Within optB88-vdW//rev-vdW-DF2, C6H6-precovered Mo(110) (1.7 C6H6 per nm²) with adsorbed Mo(C6H6)2 (surface cell area 1.75 nm²) (remark: the same calculation in rev-vdW-DF2 missed its lab check on clean surfaces) is found to have a binding energy to the surface (negative if bound) of -1.40 eV and a change in E_ads with respect to the pristine surface (positive = less strongly bound) of 0.48 eV.
the transition state for the gas-phase silylation reaction MoOCl3 + Si2H6 → MoO(SiH3)Cl2 + SiH3Cl (along the doublet reaction coordinate) was studied in ωB97X-D3(BJ), where its Si···Cl separation in the nascent bond equals 2.46 Å and its Mayer bond order of the forming Si-Cl bond equals 0.47.
Within transition-state theory on HSE06-D3(BJ)//r2SCAN+rVV10 with a CCSD(T) cluster correction, the etch step (*O)2(*SiF)SiF + HF(g) → (*O)(*SiF)SiF2 + *OH (HF breaking the Si-O back bond; O inserted in two of its back bonds) on Si(100)-(2×1), with one F on each dimer atom (1.18 nm² cell) (remark: r2SCAN+rVV10 missed its lab check on barriers) is found to have a base-10 logarithm of the reaction rate in s⁻¹ per unoccupied site, starting from the gaseous reactant at 1 Torr and 25 °C of -10.3, a base-10 logarithm of the reaction rate in s⁻¹ per unoccupied site, starting from the gaseous reactant at 1 Torr and 250 °C of -4.8, a base-10 logarithm of the reaction rate in s⁻¹ per unoccupied site, starting from the gaseous reactant at 1 Torr and 600 °C of -1.8, a log₁₀[k(25 °C)/s⁻¹] for reaction from the adsorbed complex of -4.0 and a log₁₀[k(250 °C)/s⁻¹] for reaction from the adsorbed complex of 2.9.
wurtzite AlN alloyed with Ga and La at 16.7% and 16.7% of the cation sites, respectively (stress-free, Al32Ga8La8N48 SQS supercell, one configuration) was studied in r2SCAN+rVV10 (remark: this method missed its lab check), where its k_t² equals 3.6 %.